First-principles data

| Crystal | Symmetry | System | Method | Remark | Result |
|---|---|---|---|---|---|
| (11-20)-oriented RhCo surface | #187 | 7.9 Å thin film | DFT-LDA | - | DOS near EF (about ±0.2 eV) 1.795 states/eV per atom; spin polarization around the Fermi energy -18.94 %; max. atomic spin moment ms 1.845 Bohr magnetons |
| TaSe2 | P63/mmc | sheet, 3 layers | r2SCAN meta-GGA | - | DOS near EF (about ±0.2 eV) 0.769 states/eV per atom |
| VWSi4 | Cmmm | - | r2SCAN meta-GGA | - | DOS near EF (about ±0.2 eV) 0.305 states/eV per atom |
| (100)-oriented CaPd₂As₂ surface | #139 | 4.3 Å thin film | DFT (PBEsol) | - | DOS near EF (about ±0.2 eV) 0.380 states/eV per atom |
| (100)-oriented KIn₄ surface | #139 | 4.9 Å thin film | DFT-LDA | doubtful | DOS near EF (about ±0.2 eV) 0.482 states/eV per atom |
| TiNbO₄ | #119 | - | DFT (PBEsol) | - | DOS near EF (about ±0.2 eV) 0.572 states/eV per atom; spin polarization around the Fermi energy 56.77 %; max. atomic spin moment ms 0.302 Bohr magnetons |
| (010)-oriented ZrTaN₂ surface | #12 | 4.6 Å thin film | DFT-LDA | - | DOS near EF (about ±0.2 eV) 0.713 states/eV per atom |
| (010)-oriented TiPdSi₂ surface | #26 | 9.5 Å thin film | DFT (PBE) | - | DOS near EF (about ±0.2 eV) 0.553 states/eV per atom |
| RuPb2 | P42/mnm | (100) surface, 16.8 Å film | PW91 | doubtful | DOS near EF (about ±0.2 eV) 0.430 states/eV per atom |
| CoPd | - | (001) surface slab, ≈9-Å-thick layer, film plane {311} in the underlying cubic frame | DFT (PBEsol) | - | DOS near EF (about ±0.2 eV) 1.297 states/eV per atom; spin polarization around the Fermi energy -77.91 %; max. atomic spin moment ms 1.956 Bohr magnetons |
| (001)-oriented Co₂Cu₃ surface | #71 | 12.6 Å thin film | DFT (PBEsol) | - | DOS near EF (about ±0.2 eV) 1.084 states/eV per atom; spin polarization around the Fermi energy -64.97 %; max. atomic spin moment ms 1.745 Bohr magnetons |
| L21 MnAu₂Al | - | - | DFT (PBEsol) | - | DOS near EF (about ±0.2 eV) 0.390 states/eV per atom; average band velocity magnitude at EF 8.012 10⁵ m/s; spin polarization around the Fermi energy -24.19 %; max. atomic spin moment ms 3.605 Bohr magnetons |